{"compound": "zinc-blende ZnS", "method": "DFT-PBEsol", "ΔE relative to R3m (form 1) [meV atom⁻¹]": 0.39}